Calculated properties

MgVPO6 (Cm) by r2SCAN (remark: doubtful: the cell and its end members may not have kept one structure) => ΔE_mix vs. C2/m MgV2O6 and C2/m MgP2O6 0.328 meV per atom